[optB88-vdW//r2SCAN+rVV10] amorphous HfO2 with 6.7 OH per nm², reaction Si(nPr)Cl3 → Si(nPr)Cl2* + Cl* (Si(nPr)Cl3 = trichloro(propyl)silane), 1.19 nm² cell (remark: r2SCAN+rVV10 missed its lab check on barriers; a lower path may exist; one patch of a glass that a learned potential made; other bonds change too): apparent barrier (transition state vs. separated reactants) = -0.52 eV
[rev-vdW-DF2//r2SCAN+rVV10] amorphous Al2O3 with 7.2 OH/nm², reaction [C6H6N]* + ZnEt2 → Et* + [C6H6N]ZnEt (ZnEt2 = diethylzinc) at a full inhibitor layer of aniline (bound by aniline + OH* → C6H6N* + H2O; 4.5 per nm²), 1.11 nm² surface unit cell (remark: not checked against measurements; a higher saddle may lie on the way; one patch of a glass that a learned potential made; the slab has a lower form): apparent barrier (transition state vs. separated reactants) = 2.32 eV, reaction barrier from the adsorbed state = 2.72 eV
[rev-vdW-DF2//r2SCAN+rVV10] bare Cu(111) surface, reaction [C4H7O2]* + Ru(tmm)(CO)3 → [C4H7O2]Ru(tmm)(CO)2* + CO (Ru(tmm)(CO)3 = tricarbonyl(trimethylenemethane)ruthenium) at a full inhibitor layer of butanoic acid (bound by nPrCOOH → C4H7O2* + ½ H2; 6.1 per nm²), 1.48 nm² surface unit cell (remark: not checked against measurements; from a constrained structure, not a true saddle): apparent barrier (transition state vs. separated reactants) = 4.15 eV, reaction barrier from the adsorbed state = 4.48 eV
[r2SCAN+rVV10] pristine TiN(100), reaction [C6H6N]* + AlHMe2 → Me* + [C6H6N]AlHMe* (AlHMe2 = hydridodimethylaluminium) at a full inhibitor layer of aniline (bound by aniline → C6H6N* + ½ H2; 4.5 per nm²), less one molecule per cell,, 1.78 nm² surface unit cell (remark: not checked against measurements; a lower path may exist; its electronic state is in doubt; the top may be a constrained point on the way into the layer; the top of the way in, as none of the reaction's own was located): apparent barrier (transition state vs. separated reactants) = -0.22 eV
[optB88-vdW//r2SCAN+rVV10] bare Ru(0001) surface, reaction [C8H18O3P]* + HfCl4 → Cl* + [C8H18O3P]HfCl3* at a full inhibitor layer of octylphosphonic acid (bound by OctPO3H2 → PC8H18O3* + ½ H2; 5.7 per nm²), 1.57 nm² surface unit cell (remark: not checked against measurements; a lower path may exist; the top may be a constrained point on the way into the layer): apparent barrier (transition state vs. separated reactants) = 3.43 eV
[rev-vdW-DF2//r2SCAN+rVV10] bare W(110) surface, reaction HfCl4 → HfCl3* + Cl* at a full inhibitor layer of phenol (bound by phenol → C6H5O* + ½ H2; 2.7 per nm²), less one molecule per cell,, 1.48 nm² surface unit cell (remark: not checked against measurements): apparent barrier (transition state vs. separated reactants) = -1.58 eV, reaction barrier from the adsorbed state = 0.73 eV, shift of the transition-state energy by the inhibitor, inhibited less uninhibited surface, each at its best site = 1.04 eV, energy of the adsorbed products relative to the separated reactants = -1.83 eV
[HSE06-D3(BJ)//r2SCAN+rVV10] a-Si3N4 with 4.3 NH2/nm² and 4.3 NH/nm², reaction N-H* + MoCp2H2 → N-MoH2(C5H5)* + CpH (MoCp2H2 = bis(cyclopentadienyl)dihydridomolybdenum) at a full inhibitor layer of acetic acid (bound by AcOH + NH2* → C2H3O2* + NH3; 4.3 per nm²), 1.16 nm² surface unit cell (remark: not checked against measurements; from a constrained structure, not a true saddle; its edge-sharing tetrahedra may be unusually reactive; one patch of a glass that a learned potential made; the slab has a lower form): apparent barrier (transition state vs. separated reactants) = 2.80 eV, reaction barrier from the adsorbed state = 3.70 eV, shift of the transition-state energy by the inhibitor, inhibited less uninhibited surface, each at its best site = 1.37 eV
[ωB97M-V//r2SCAN+rVV10] amorphous SiO2 with 4.1 OH/nm², reaction O-H* + CoCp(CO)2 → O-Co(CO)2* + CpH (CoCp(CO)2 = dicarbonyl(cyclopentadienyl)cobalt) at a full inhibitor layer of (dimethylamino)trimethylsilane (bound by SiMe3(NMe2) + H* → SiC3H9* + C2H7N; 2.8 per nm²), less one molecule per cell,, 1.45 nm² surface unit cell (remark: not checked against measurements; one patch of a glass that a learned potential made; the slab has a lower form): apparent barrier (transition state vs. separated reactants) = 1.87 eV, reaction barrier from the adsorbed state = 2.55 eV, shift of the transition-state energy by the inhibitor, inhibited less uninhibited surface, each at its best site = 0.82 eV, energy of the adsorbed products relative to the separated reactants = 0.82 eV, ΔE, separated reactants → separated products = 1.61 eV
[optB88-vdW//r2SCAN+rVV10] bare Mo(110) surface, reaction Hf(MeCp)2Me2 → HfC12H13* + H* + CH3* + CH3* (in which further bonds part too; Hf(MeCp)2Me2 = dimethylbis(methylcyclopentadienyl)hafnium), 1.12 nm² surface unit cell (remark: r2SCAN+rVV10 missed its lab check on barriers; a higher saddle may lie on the way; crowded by its periodic images; other bonds change too): apparent barrier (transition state vs. separated reactants) = -1.86 eV, greatest barrier out of a local minimum on the reaction path = 0.29 eV